Calculated properties

Q: What does HSE06 give for substitutional N on the O site in amorphous In-Zn-O (In:Zn = 1:1) (where the host O had bonds of 1.95 Å to Zn and 2.05 and 2.11 Å to In, Fermi level at the bottom of the conduction band, with respect to 1/2 N2 and 1/2 O2) (remark: a learned potential made the glass; not checked against measurements, and a related check on crystals missed; one site in one model)?
A: The formation energy at charge +1 is 4.53 eV and the formation energy at charge -1 is 4.06 eV.

Task: estimate the r2SCAN+rVV10//rev-vdW-DF2 result for CH3CCH3 adsorbed on the Si-terminated C54 TiSi2(111) surface (remark: the same calculation in rev-vdW-DF2 missed its lab check).
Answer: ΔEf [CH4(g)/H2(g) reference] 2.56 eV

Q: What does r2SCAN+rVV10//rev-vdW-DF2 give for CH3CNC adsorbed at the Ni-terminated (100) face of δ-Ni2Si, with axes b < a < c (remark: the same calculation in rev-vdW-DF2 missed its lab check)?
A: The formation energy relative to CH4(g), NH3(g) and H2(g) is 4.69 eV.

Q: What does HISS give for H_i near the interfaces of the ZrO2/SiO2/Si(001) stack (1.0 Å into the Si from interface 1, the upper (001) face of Si against SiO2, bonded to 2 Si at charge +1, bonded to 1 Zr at charge -1, Fermi level at the VBM of Si, against H2 molecules) (remark: one site in one model; a lower state of another sort isn't counted; not checked against measurements)?
A: The formation energy of the defect with charge q = 0 is 1.67 eV.

Task: estimate the r2SCAN+rVV10//rev-vdW-DF2 result for adsorbed W((CH3)3CN) on W(110) (remark: the same calculation in rev-vdW-DF2 missed its lab check; a bond is so stretched that an adsorbate may be little more than its pieces; a ligand is bound by another atom than usual).
Answer: formation energy ΔEf with respect to solid tungsten and gaseous CH4, NH3 and H2 2.23 eV

Task: estimate the HSE06 (relaxed in HSE06) result for substitutional N on the O site in amorphous Ga-Zn-O (Ga:Zn = 5:1) (O site, d(Ga–O) = 1.83, 1.86, 1.93 Å in the defect-free cell, EF = E_CBM, chemical potentials from ½N2 and ½O2) (remark: a learned potential made the glass; not checked against measurements, and a related check on crystals missed; one site in one model; includes a lasting rearrangement of the glass).
Answer: formation energy at charge -1 2.94 eV

Task: estimate the rev-vdW-DF2 result for adsorbed CHC(C)O on Mo(110) (remark: this method missed its lab check).
Answer: formation energy relative to CH4(g), H2O(g) and H2(g) 2.91 eV

Q: What does optB88-vdW//rev-vdW-DF2 give for SiCl2I adsorbed on Si-terminated tetragonal MoSi2(112) (remark: the same calculation in rev-vdW-DF2 missed its lab check; some starts fell apart, so it may be short-lived)?
A: The E_f (vs. HCl(g), SiH4(g), HI(g), H2(g)) is -3.68 eV.

Q: What does HSE06 give for substitutional F on the O site in amorphous In-Ga-O (In:Ga = 1:5) (O site, d(Ga–O) = 1.84, 1.90, 1.98 Å in the defect-free cell, EF = E_CBM, chemical potentials from ½F2 and ½O2) (remark: a learned potential made the glass; not checked against measurements; one site in one model; in a larger cell the conduction band may take its electrons)?
A: The formation energy at charge -1 is 1.24 eV.

Q: What does optB88-vdW//rev-vdW-DF2 give for SiHCl2 adsorbed on Si-terminated Mo5Si3(110) (remark: the same calculation in rev-vdW-DF2 missed its lab check)?
A: The formation energy relative to HCl(g), SiH4(g) and H2(g) is -3.21 eV.

Q: What does optB88-vdW//rev-vdW-DF2 give for atomic H adsorbed on Ir(111) precovered with 1.9 (MeCp) per nm² (1.61 nm² cell) (remark: the same calculation in rev-vdW-DF2 missed its lab check on clean surfaces)?
A: The formation energy referenced to gas-phase H2 is -0.41 eV.

Task: estimate the r2SCAN+rVV10//rev-vdW-DF2 result for adsorbed CH3CHC(O)CHCHCHCH on Rh(111) (remark: the same calculation in rev-vdW-DF2 missed its lab check; the slab's lower magnetic state isn't used).
Answer: formation energy relative to CH4(g), H2O(g) and H2(g) 5.92 eV

Task: estimate the r2SCAN+rVV10//rev-vdW-DF2 result for Mo(N(CH3)2)4(NH) adsorbed on Mo/N-terminated β-Mo2N(001) (remark: the same calculation in rev-vdW-DF2 missed its lab check).
Answer: formation energy ΔEf with respect to solid molybdenum and gaseous CH4, NH3 and H2 4.46 eV

Task: estimate the RPBE//rev-vdW-DF2 result for Al(CH3CH(CH2)CH3)(MeCp) adsorbed on Al/Sc-terminated Al3Sc(111) (remark: the same calculation in rev-vdW-DF2 missed its lab check; some starts fell apart, so it may be short-lived).
Answer: formation energy E_f with respect to solid aluminum and gaseous CH4 and H2 10.43 eV

Q: What does r2SCAN+rVV10//rev-vdW-DF2 give for Al/Ir-terminated IrAl(110) with adsorbed BO (remark: the same calculation in rev-vdW-DF2 missed its lab check)?
A: The formation energy relative to BH3(g), H2O(g) and H2(g) is -2.38 eV.

Task: estimate the HSE06 result for a Si vacancy near the interface of SiO2 on the polar faces of 4H-SiC (3.8 Å into the 4H-SiC from interface 2, the C face, (000-1), of 4H-SiC against SiO2, at a site bonded to 4 C, Fermi level at the VBM of 4H-SiC, against Si) (remark: one site in one model; not checked against measurements).
Answer: formation energy of the defect with charge q = -1 9.45 eV, formation energy of the defect with charge q = -2 11.89 eV, formation energy of the defect with charge q = -3 14.82 eV and formation energy of the defect with charge q = -4 18.28 eV